{"formula": "Cd1 S1", "sg": "#186", "expt.": "Cd1 S1 (sphalerite, F-43m): band gap 2.4 eV", "xc": "DFT (PBE)", "calculated bandgap [eV]": 1.06}
{"formula": "β-Ge3N4", "case": "+1.5% [0001] uniaxial strain", "xc": "DFT (PBEsol)", "remark": "doubtful", "calculated bandgap [eV]": 1.90}
{"formula": "Al1 O4 Ta1", "sg": "#119", "xc": "PBE0", "calculated bandgap [eV]": 4.48}
{"formula": "N2 Si1 Zn1", "sg": "#160", "case": "+3% biaxial strain parallel to (10-10), zero out-of-plane strain", "xc": "vdW-DF-cx", "calculated bandgap [eV]": 0.41}
{"formula": "B1 PbSe", "case": "input space group Pnma, No. 62", "expt.": "band gap 0.26 eV (halite, 298 K)", "xc": "rev-vdW-DF2", "calculated bandgap [eV]": 0.35}
{"formula": "ordered Hf0.6Ti0.4N", "sg": "#166", "case": "+1% [0001] uniaxial strain", "xc": "DFT (PBEsol)", "calculated bandgap [eV]": 0.00}
{"formula": "Ca1 F4 Mg1", "sg": "#36", "case": "16 GPa", "xc": "HSE06@PBE", "calculated bandgap [eV]": 9.65}
{"formula": "Ge1 Si5", "sg": "#51", "case": "3 GPa", "xc": "HSEsol", "calculated bandgap [eV]": 1.09}